Formula	Case	Functional	Remark	Result
amorphous MgAl₂O₄ network	one H2O molecule	PBE0-D3(BJ) on r²SCAN+rVV10 geometries	not checked against measurements; a learned potential made the glass; for the intact gas, which may also react with the glass	incorporation energy at the lowest-energy site (relative to the isolated gas species, negative if bound, median of 5 supercells) -0.61 eV
amorphous Y₂Si₂O₇ network	one triplet O2 molecule	r²SCAN+rVV10	not checked against measurements; a learned potential made the glass; the search can miss sites where the gas takes an electron or reacts	incorporation energy at the lowest-energy site (relative to the isolated gas species, negative if bound, median of 5 supercells) 0.13 eV; ZPE-corrected solution energy at the most stable site (relative to the free gas, negative if bound, median of 5 cells) 0.18 eV